With r²SCAN, we obtain for V₃AsTe₃ in P6₃/m (remark: may be too low, without LO-TO splitting) a max. phonon frequency of 295 cm^-1.

Calculations on La₃CuSiSe₇ in P6₃ with r2SCAN+rVV10 yield a max. phonon frequency of 452 cm^-1, a frequency of the highest longitudinal optical (LO) mode at the Γ point of 449 cm^-1, a mean phonon frequency of 152 cm^-1, a Θ_D from the first moment of the phonon DOS of 292 K, a width of the largest phonon bandgap of 168 cm^-1 and a zero-point vibrational energy (ZPVE) of 28.3 meV atom⁻¹.

Calculations on Ca₃Al₂Si₂ in Immm with r²SCAN yield a max. phonon frequency of 430 cm^-1, a mean phonon frequency of 206 cm^-1, a Θ_D from the first moment of the phonon DOS of 395 K, a width of the largest phonon bandgap of 28 cm^-1, a zero-point vibrational energy (ZPVE) of 38.3 meV atom⁻¹ and a heat capacity per unit mass at constant volume and 298 K of 0.690 J g⁻¹ K⁻¹.

With r²SCAN, we obtain for spinel Y₂MgS₄ a max. phonon frequency of 370 cm^-1, a frequency of the highest longitudinal optical (LO) mode at the Γ point of 370 cm^-1, a mean phonon frequency of 206 cm^-1, a Θ_D from the first moment of the phonon DOS of 396 K, a width of the largest phonon bandgap of 19 cm^-1 and a zero-point vibrational energy (ZPVE) of 38.4 meV atom⁻¹.

With r²SCAN, we obtain for SrMg3TiN4 in Cm a max. phonon frequency of 800 cm^-1, a frequency of the highest longitudinal optical (LO) mode at the Γ point of 800 cm^-1, a mean phonon frequency of 377 cm^-1, a Θ_D from the first moment of the phonon DOS of 724 K, a width of the largest phonon bandgap of 0 cm^-1 and a zero-point vibrational energy (ZPVE) of 70.2 meV atom⁻¹.

Calculations on TaNbO₅ in Cc with r²SCAN yield a max. phonon frequency of 1001 cm^-1, a frequency of the highest longitudinal optical (LO) mode at the Γ point of 1001 cm^-1, a mean phonon frequency of 374 cm^-1, a Θ_D from the first moment of the phonon DOS of 718 K, a width of the largest phonon bandgap of 119 cm^-1 and a zero-point vibrational energy (ZPVE) of 69.6 meV atom⁻¹.

With r²SCAN, we obtain for Ac2O2Se in P-3m1 a max. phonon frequency of 496 cm^-1, a frequency of the highest longitudinal optical (LO) mode at the Γ point of 495 cm^-1, a mean phonon frequency of 197 cm^-1, a Θ_D from the first moment of the phonon DOS of 379 K, a width of the largest phonon bandgap of 13 cm^-1 and a zero-point vibrational energy (ZPVE) of 36.7 meV atom⁻¹.

Calculations on CaBiTiO₅ in P2₁/c with r²SCAN (remark: has imaginary modes; may be too low, without LO-TO splitting) yield a max. phonon frequency of 746 cm^-1.

With r²SCAN, we obtain for Hf₆ON in R-3 a max. phonon frequency of 548 cm^-1, a mean phonon frequency of 212 cm^-1, a Θ_D from the first moment of the phonon DOS of 407 K, a width of the largest phonon bandgap of 200 cm^-1, a zero-point vibrational energy (ZPVE) of 39.5 meV atom⁻¹ and a heat capacity per unit mass at constant volume and 298 K of 0.162 J g⁻¹ K⁻¹.

Calculations on La₃FeInS₇ in P6₃ with r²SCAN yield a max. phonon frequency of 366 cm^-1, a frequency of the highest longitudinal optical (LO) mode at the Γ point of 366 cm^-1, a mean phonon frequency of 176 cm^-1, a Θ_D from the first moment of the phonon DOS of 337 K, a width of the largest phonon bandgap of 28 cm^-1 and a zero-point vibrational energy (ZPVE) of 32.7 meV atom⁻¹.

Calculations on BaV₃O₈ in P2₁/m with r2SCAN+U yield a max. phonon frequency of 1061 cm^-1, a frequency of the highest longitudinal optical (LO) mode at the Γ point of 1056 cm^-1, a mean phonon frequency of 384 cm^-1, a Θ_D from the first moment of the phonon DOS of 737 K, a width of the largest phonon bandgap of 241 cm^-1 and a zero-point vibrational energy (ZPVE) of 71.4 meV atom⁻¹.

With r²SCAN, we obtain for half-Heusler LuNiSb a max. phonon frequency of 204 cm^-1, a frequency of the highest longitudinal optical (LO) mode at the Γ point of 203 cm^-1, a mean phonon frequency of 144 cm^-1, a Θ_D from the first moment of the phonon DOS of 276 K, a width of the largest phonon bandgap of 0 cm^-1 and a zero-point vibrational energy (ZPVE) of 26.8 meV atom⁻¹.